DFT results

ωB97M-V/SMD//B3LYP-D4 gives the aqueous cleavage of the Ge-H bond of GeH(SiH3)2-H (a cluster model of SiGe) by F⁻ with NH4⁺ (3 further explicit waters, etchant at 1 mol/L, its parts already together, direct path with no adduct) (remark: this method missed its lab check; ωB97M-V's barriers for Ge and SiGe are far above those from measured etch rates) a Gibbs energy of activation at 25 °C taken as the largest increase from the reactants or any preceding minimum of 147.0 kJ/mol and a log10 of the pseudo-first-order Eyring rate constant per bond in s⁻¹ at 25 °C and 1 mol/L preassociated etchant of -13.0.

DFT-r2SCAN predicts that Pca2₁ HfO2 with 3.12% La on cation sites and 1.56% H on anion sites (0 GPa, one Hf31LaO63H quasirandom supercell, spatially uniform +P to −P switching, cross-plane oxygen motion through Pbcm) (remark: the same calculation in r2SCAN+rVV10 missed its lab check; real films switch at far lower fields) has an intrinsic coercive field from the maximum slope of the switching path, forward of 18.1 MV/cm and an E_c,int from the path's maximum slope, backward direction of 18.1 MV/cm.

B3LYP-D4/C-PCM predicts that the second intermediate species formed when an aqueous OH⁻ ion breaks the silicon–nitrogen bond of the SiCN model compound Si(OH)3-N(CH3)SiH3 (3 further explicit waters, etchant at 1 mol/L, associative path; at this point: adduct) has a Si-N bond distance (bond to the leaving group) of 2.105 Å.

r2SCAN+rVV10 on rescaled rev-vdW-DF2 geometries gives Sc in place of one Rh atom 3.3 Å below the Si-terminated MnP-type RhSi(011) surface (axes b < a < c) (remark: the same calculation in rev-vdW-DF2 missed its lab check on pure metals) a substitution energy of Sc for Rh relative to bulk Sc and bulk Rh of 1.02 eV.